First-principles data

| compound | symmetry | theory | result | observed |
|---|---|---|---|---|
| Mg3Ni3PdO8 | R-3m | r²SCAN+U | largest spin magnetic moment in an atom-centered sphere 1.71 μ_B | - |
| marcasite CrSb2 | - | r²SCAN | largest spin magnetic moment in an atom-centered sphere 3.09 μ_B; min E(other magnetic orders) − min E(altermagnetic orders) -115 meV per magnetic atom | ordered moment = 1.94 μB (marcasite/loellingite type, for Cr, 4 K, neutron diffraction) |
| Ba3CoN3 | P6_3/m | r²SCAN | largest spin magnetic moment in an atom-centered sphere 1.99 μ_B | - |
| Bi2MgMnO6 | P2_1/c | r²SCAN+U | largest spin magnetic moment in an atom-centered sphere 2.60 μ_B; mean spin-splitting energy over the uppermost 1 eV of the occupied bands 0.051 eV; mean spin splitting ⟨ΔEs⟩ of the empty bands (lowest 1 eV) 0.019 eV; min E(other magnetic orders) − min E(altermagnetic orders) 1.2 meV per magnetic atom | - |
| beta-Sr2CrO4 | - | r²SCAN+U | largest spin magnetic moment in an atom-centered sphere 1.52 μ_B; mean spin-splitting energy over the uppermost 1 eV of the occupied bands 0.001 eV; mean spin splitting ⟨ΔEs⟩ of the empty bands (lowest 1 eV) 0.002 eV; min E(other magnetic orders) − min E(altermagnetic orders) 0.0 meV per magnetic atom | - |
| Nb2V2CoNi | Amm2 | r²SCAN | largest spin magnetic moment in an atom-centered sphere 1.06 μ_B; min E(other magnetic orders) − min E(altermagnetic orders) -11 meV per magnetic atom | - |
| Zr3MnN | Cmcm | r²SCAN | largest spin magnetic moment in an atom-centered sphere 3.66 μ_B | - |
| Ti5Mn4Ir | P4/mmm | r²SCAN | largest spin magnetic moment in an atom-centered sphere 2.23 μ_B | - |